First-principles data

otherwise H-passivated Ge(110) surface, reaction SiH3CH3(g) → SiH3* + CH3* (dissociative adsorption) at two bonded surface atoms (bare Ge and bare Ge), A = 1.36 nm² per surface cell
functional: HSE06-D3(BJ)//r²SCAN+rVV10
remark: not checked against measurements
adsorption energy of the reactant before it reacts (negative values mean binding): -0.55 eV
overall reaction energy, from the separated reactants to the product: -1.69 eV

hydrogen-terminated Si(111) surface with one H atom bonded to each topmost Si, reaction Si-H* + GaMe3 → Si-GaMe2* + CH4 (ligand exchange on a hydrogen-ended surface), in-plane supercell area of 1.15 nm²
functional: r²SCAN+rVV10
remark: not checked against measurements
ΔE_ads of the pre-reaction complex (negative when bound): -0.39 eV
overall reaction energy ΔE (isolated reactants → isolated products): -0.93 eV
reaction energy from isolated reactants to adsorbed products (before desorption): -1.08 eV
ΔE for desorption of the volatile product: 0.15 eV

bare monoclinic HfO2(001), etch step CH2F2(g) → CH2F (on 1 Hf and 1 O) + F (on 2 Hf) (CH2F2 breaking its C-F bond), 1.06 nm² cell
functional: r²SCAN+rVV10
remark: not checked against measurements; the surface is metastable, as it has a lower form
ΔE_ads before reaction (negative if bound): -0.83 eV
reaction energy ΔEr from the isolated reactants to the product: -3.52 eV

amorphous SiO2 with 4.1 × 10¹⁴ Si-CH3 groups/cm², etch step (*O)3Si(CH3) + HF(g) → (*O)2SiF(CH3) + *OH (HF breaking the Si-O back bond), surface Si with pre-reaction bonds to O of 1.62, 1.64 and 1.67 Å and to C of 1.85 Å, of which the 1.62 Å one breaks, lateral cell area 1.45 nm²
functional: HSE06-D3(BJ)//r²SCAN+rVV10 with a ωB97M-V cluster correction
remark: not checked against measurements; one patch of a glass that a learned potential made; one site of one small amorphous model
ΔE_ads prior to reaction (< 0 when bound): -0.37 eV